With Stillinger-Weber (force field), we obtain for Cd4Zn4Te3S5 (Cm, monoclinic) a bulk modulus of 70 GPa.
With DFT (PBEsol), we obtain for a neutral missing Sc atom in Y3ScIr4 (P4/mmm, tetragonal) (32-atom supercell) (remark: doubtful) a density of states within about 0.4 eV of the Fermi level of 0.377 states/eV per atom.
Calculations on the (110) PtNi8 surface (I4/mmm, tetragonal) (10.6 Å thick film) with DFT (r2SCAN) yield a surface energy of 2.58 J/m2.
With HSE03, we obtain for O on the N site in Ba8AuN2 (P-1, triclinic) (substitution level 1/6) a density of states within about 0.4 eV of the Fermi level of 0.804 states/eV per atom.
Calculations on Bi on the Se site in lead diselenide (I4/mcm, tetragonal) (substitution level 1/16) with PET-OMat-S (machine-learned potential) yield a substitution energy of 1.00 eV.
With DFT (PBEsol), we obtain for a (100) slab of LaRhPdSbAs (ca. 9 Å thick, in the ordered crystal's own setting, outermost Rh sites occupied by Cu) a work function of 4.09 eV.
With hybrid DFT (HSE06), we obtain for the (100) Rh2Ge surface (Pnma, orthorhombic) (5.4 Å thick film) a work function of 4.82 eV.
Calculations on TiPdNi4 (F-43m) with TM yield a density of states within about 0.4 eV of the Fermi level of 1.082 states/eV per atom.
With DFT (r2SCAN), we obtain for Br on the S site (next to 1 Hf) in Ba2HfOS3 (Immm, orthorhombic) (substitution level 1/15) a substitution energy of 0.46 eV.
Calculations on the (100) CaFeO2Cl surface (C2/m, monoclinic) (9.4 Å thick film) with DFT (PBEsol) (remark: not the ground state) yield a magnetic moment of 0.80 μB/atom.
With OFR2, we obtain for Ta2V2C3 (C2/m, monoclinic) (remark: doubtful: it includes the strain energy of another functional's geometry) a formation energy of -0.70 eV/atom.
Calculations on Te on the Sn site in chalcopyrite cadmium tin arsenide (I-42d, tetragonal) (substitution level 1/8) with DFT (r2SCAN) yield a lattice constant a of 6.165 Å, a lattice constant c of 12.12 Å, a mean distance from the doped site to its 4 nearest neighbours of 2.796 Å and a change in volume per atom of 1.398 %.
With r2SCAN+D3(BJ), we obtain for a sheet of LaAt3 (Cmcm) (1 layer) a calculated band gap of 2.17 eV.
With TASK, we obtain for Y on the Zr site (next to 2 S and 4 Se) in HfZr3S3Se5 (Cm, monoclinic) (substitution level 1/6) a calculated widest gap near the Fermi level of 1.104 eV and a calculated gap between filled and empty levels of 0.000 eV.
Calculations on a neutral Sn-on-Mg antisite defect in MgSn2 (R32, rhombohedral) (tin-rich, 24 atoms/cell) with hybrid DFT (HSE06) (remark: doubtful: it includes the strain energy of another functional's geometry) yield a formation energy of 0.40 eV.
With r2SCAN+rVV10, we obtain for Zr6Se3S (Amm2, orthorhombic) (remark: doubtful: it includes the strain energy of another functional's geometry) an energy of mixing from Zr3Se2 and Zr3S2 in the I4/mmm structure of 9.041 meV/atom.